In-doped wurtzite AlN with In on 16.7% of cation sites, (0001) epitaxial film, -2% biaxial strain, alloy modeled by one Al40In8N48 SQS, polarization reversal of 48 formula units along the lowest path found without constraints; DFT (LDA) (remark: not checked against measurements); switching barrier E_b 109.5 meV per formula unit
polar orthorhombic (Pca21) ZrO2 with Al on 3.12% of the cation sites and Ta on 3.12% of the cation sites, stress-free, one quasi-random Zr30AlTaO64 cell, uniform polarization reversal with oxygen crossing the cation planes, through Pbcm; DFT-PBEsol (remark: not checked against measurements); switching barrier E_b 131.9 meV per formula unit; energy of the switched state relative to the initial state, with the dopant sites unchanged -1.7 meV per formula unit; P_s along c (ΔP/2) 69.6 μC cm⁻²